Calculated properties

formula  symmetry  case  functional  remark  result
Fr2AgF6  Fm-3m  Cu substituting for Ag, 1 in 4  r2SCAN+rVV10  -  DOS within ~0.4 eV of E_F 0.233 states/eV per atom; DOS spin polarization near E_F 95.11 %; net μ_spin per cell 4 μB; largest atomic spin magnetic moment 0.941 μB
fluorite-type nickel disilicide  -  Re_Si, 1/32 substitution  r2SCAN+rVV10+SOC  -  DOS within ~0.4 eV of E_F 0.301 states/eV per atom
AlSnO3  P-31m, #162  Zn_Al, 1/6 substitution  DFT (LDA)  doubtful: it includes the strain energy of another functional's geometry  substitutional energy 6.52 eV
HgZn5S3Se3  Pmm2, #25  -  DFT (r2SCAN)  -  unit-cell edge length a 3.949 Å; unit-cell parameter b 3.964 Å; cell length c 16.94 Å
MgTaIrZn  F-43m  -  HISS  -  calculated smallest valence-to-conduction band gap at the same k-point 1.397 eV
Ca2Ag4Al5  Fmmm  Zn substituting for Al (site 3 of 3), 1 in 15  DFT (r2SCAN)  -  substitutional energy 0.01 eV
Rh3Pt7  -  (100) film, about 14 Å thick ({110} on the underlying cubic axes), with Au for the outermost Pt  SG4  -  DOS within ~0.2 eV of E_F 1.759 states/eV per atom
Y2Pd2In  -  (100) film, about 8 Å thick  hybrid DFT (HSE06)  -  calculated band gap 0.00 eV
CuMoO4  Cmcm  (100) surface, 8.4 Å film  DFT-PBEsol  doubtful  net magnetic moment μ 0.13 μ_B/atom
Ga5Al3N6P2  Cm, #8  B_Al (site 3 of 3), 1/6 substitution  r2SCAN+SOC  -  DOS within ~0.4 eV of E_F 0.031 states/eV per atom
BeHg3S4  I-42m  Ag substituting for Hg (site 1 of 2), 1 in 24  DFT (r2SCAN)  -  substitutional energy 0.78 eV
Sc2In2TeSe3  R3m, #160  -  DFT (r2SCAN)  -  crystal density 5.189 g/cm³; mean distance to the closest neighbouring atom 2.846 Å; unit-cell edge length a 7.924 Å; cell length c 24.15 Å; average nearest-neighbor distance around Te (CN = 3) 2.958 Å; average nearest-neighbor distance around Se (CN = 3) 2.722 Å
AlIn2GaN4  I-4, #82  -  DFT (r2SCAN)  -  mean atomic volume 13.0 Å3/atom
HfTi3O8  Immm  -  DFT (r2SCAN)  -  calculated band gap 2.38 eV
Zr2TaVGe2  Immm, #71  -  PET-OMAD-S (machine-learned potential)  -  mean atomic volume 17.2 Å3/atom
ScIrCoGa  F-43m, #216  -  DFT-PBEsol  -  DOS within ~0.2 eV of E_F 0.267 states/eV per atom; ⟨v_F⟩ 3.172 10⁵ m/s; isotropic shear modulus μ (Hill approximation) 87.23 GPa; E_Hill 226.7 GPa; C11 281.1 GPa; C12 142.0 GPa
In2Ga2AlAs5  I-4m2  -  hybrid DFT (HSE06)  -  calculated largest gap near E_F 1.076 eV; calculated E_gap (HOMO-LUMO) 1.076 eV
Ga2AlN2P  Imm2, #44  -  DFT (r2SCAN)  -  ΔE_f -0.62 eV atom⁻¹
YNbSi  P4/nmm  (100) surface, 11.9 Å film  DFT (r2SCAN)  -  workfunction 3.69 eV
Pt5NiAs  Pmmm, #47  Ga_As, 1/4 substitution  DFT-PBEsol  -  DOS within ~0.4 eV of E_F 1.124 states/eV per atom; net μ_spin per cell 0.000 μB; largest atomic spin magnetic moment 0.688 μB
CaSn3Se4  Cmmm, #65  neutral V_Sn (site 2 of 2), 32-site supercell  hybrid DFT (HSE06)  -  calculated largest gap near E_F 0.353 eV; calculated E_gap (HOMO-LUMO) 0.000 eV
Ru2Rh3CoAl6  I4/mmm, #139  neutral Ru_Al (next to 2 Co, 4 Rh and 2 Ru), 24-site supercell  DFT-PBEsol  doubtful  net μ_spin per cell 2.471 μB
Cu2CdGeSe2Te2  C2, #5  -  DFT (r2SCAN)  -  unit-cell edge length a 12.90 Å; unit-cell parameter b 5.986 Å; cell length c 5.974 Å
ScAuAg  P4/nmm, #129  -  DFT (r2SCAN)  -  DOS within ~0.2 eV of E_F 0.316 states/eV per atom
VZn3Pt5  Imm2, #44  -  DFT (r2SCAN)  -  crystal density 15.55 g/cm³; mean distance to the closest neighbouring atom 2.631 Å; average nearest-neighbor distance around Zn (CN = 12) 2.742 Å; average nearest-neighbor distance around Pt (CN = 12) 2.750 Å
CdPbSn2Be2Se6  Pm, #6  -  DFT-PBEsol  -  average nearest-neighbor distance around Pb (CN = 7) 3.120 Å; average nearest-neighbor distance around Cd (CN = 7) 3.053 Å
Li2BaGeO4  I-42m  (100) surface, 5.4 Å film  DFT (r2SCAN)  -  γ_surf 0.80 J/m2
Sr5RhAg2  P-1  Au substituting for Rh, 1 in 4  r2SCAN+SOC  doubtful: it includes the strain energy of another functional's geometry  substitutional energy -1.29 eV
Ca2LaSbO6  P21/c  (001) surface, 8.2 Å film  DFT-PBEsol  doubtful: the cells may differ in a second way, such as a distortion that only some of them made, so their differences needn't come from the stated change  IP 4.80 eV
La4As2TeS  Imma  neutral La vacancy (next to 3 As, 1 S and 2 Te), 32-atom cell, from the pure elements  hybrid DFT (HSE06)  doubtful: it includes the strain energy of another functional's geometry  defect formation energy 3.25 eV
K2ZnGe2O6  C2221, #20  In_Zn, 1/4 substitution  PBEsol+D3  doubtful: it includes the strain energy of another functional's geometry  substitutional energy 1.47 eV
In5Sb2PS3  Pmm2  -  sX-LDA  -  calculated band gap 0.37 eV